Calculated properties

InSb3S2Te4 (space group P1, triclinic) / HSE06+D3(BJ) / average electron effective mass 0.29 m_e